Formula	Case	Functional	Remark	Binding energy against dissociation into 2 free H atoms (positive = bound), with charge +1 conserved [eV]
an O vacancy with added 2 H near the interface of SiO2 on the polar faces of 4H-SiC	0.7 Å into the amorphous SiO2 from interface 2, the C face, (000-1), of 4H-SiC against SiO2	HSE06 hybrid DFT	one site in one model; the passivant doesn't stay bonded at the defect; its depth differs with its charge; not checked against measurements	4.27